Within HSE06, Sb on N's site in wurtzite AlN in P63mc (charge -1, spin 1/2, about Cs symmetry, nucleus: Al with 4 N at 1.86 to 1.93 Å and 1 Al at 2.63 Å, 2.63 Å from the atom with the most spin, mean of 2 alike) is found to have a ²⁷Al quadrupolar coupling constant of 3.10 MHz, an asymmetry parameter η of 0.62, a spin-up minus spin-down electron count in the atom's Voronoi cell of 0.106 electrons, a spin-up minus spin-down s occupation in the atom's PAW sphere of 0.001 electrons, a Np↑ − Np↓ in the atom's PAW sphere of 0.015 electrons and a d-projected spin magnetization within the atom's PAW sphere of 0.015 electrons.